| compound | space group | system | method | remark | result | experiment |
|---|---|---|---|---|---|---|
| TlKTe$_{2}$ | I4/mcm | - | PET-OMAD-S+D3(BJ) (machine-learned potential) | - | enthalpy of formation -0.50 eV per atom | - |
| B4N3P | Pm | - | DFT-r2SCAN | - | CBM effective mass 0.43 m_0 | - |
| InCr$_{2}$Sc$_{6}$S$_{3}$ | C2/m | - | DFT-r2SCAN | not the ground state | lowest zone-center optical phonon frequency (negative if imaginary) 43.61 1/cm | - |
| Ga$_{5}$InAs$_{6}$ | P31m | - | DFT-r2SCAN | - | enthalpy of formation -0.43 eV per atom | - |
| HgAg$_{2}$GeTe$_{2}$Se$_{2}$ | C2 | - | r2SCANh | - | theoretical energy gap 0.45 eV | - |
| GaAgTe$_{2}$ | I$\bar{4}$2d | applied [100]–[001] shear of +3.6% | WC | - | theoretical direct band gap 0.194 eV | unstrained GaAgTe2 (chalcopyrite, I-42d): band gap = 1.32 eV (298 K, direct) |
| NaCdIrH6 | F-43m | on the lattice of NaMgIrH6 | DFT-HSE06 | - | theoretical direct band gap 4.998 eV | - |
| Ni$_{2}$B | I4/mcm | biaxial ε$_{∥}$ = -1%, (001) plane | PET-MAD-S 1.6 (machine-learned potential) | without LO-TO splitting | top zone-centre optical mode 497 1/cm | - |
| Ir$_{2}$HfMg | Fm$\bar{3}$m | - | PET-OMAD-S (machine-learned potential) | - | bulk modulus 193 GPa | - |
| Hg$_{4}$S$_{3}$Te | Pmn2$_{1}$ | - | DFT-PBEsol | - | enthalpy of formation -0.17 eV per atom | - |
| ZnMg$_{3}$Cd$_{2}$Te$_{6}$ | P1 | - | PET-OMat-S (machine-learned potential) | - | transverse acoustic velocity v$_{T}$ in polycrystalline form 1.717 km/s; Debye temperature from elastic constants 176.5 K | - |
| CaRu2S4O2 | C2 | - | SCAN+rVV10 | - | enthalpy of formation -0.94 eV per atom | - |